r2SCAN+rVV10 run on orthorhombic MoSeTe in Imm2, Bi_{Se} (site 2 of 2), site fraction 1/8 finished: substitutional energy = 2.18 eV